Calculated properties

Within r2SCAN+rVV10, Fm-3m Pt(111) on P21/c La2SiO5(10-1) is found to have a shortest distance across of 2.08 Å and an interface dipole of 1.72 eV.

an Ag(100)/Sr2TiO4(001) junction, coincidence cell 2 was studied in r2SCAN+rVV10, where its shortest distance across equals 2.46 Å and its interface dipole equals 2.16 eV.

a FeAl6(100)/YNiSb(110) junction was studied in r2SCAN+rVV10, where its shortest distance across equals 2.38 Å and its interface dipole equals 0.305 eV.

a TiN(100)/TlBiS2(10-14) junction was studied in r2SCAN+rVV10, where its shortest distance across equals 2.49 Å and its interface dipole equals -0.919 eV.